Calculated properties

amorphous indium gallium zinc oxide with In:Ga:Zn = 2:1:3 by DFT-r2SCAN (remark: a learned potential made the glass) => fraction of 3-fold coordinated O atoms 31 %, fraction of 4-fold coordinated O atoms 67 %, fraction of 5-fold coordinated O atoms 2 %